Formula  Symmetry  Case  Method  Calculated E_gap [eV]
ordered ZnS0.25Se0.5Te0.25  Pmm2  strained +1.2% in shear between [100] and [010]  HSE06  2.01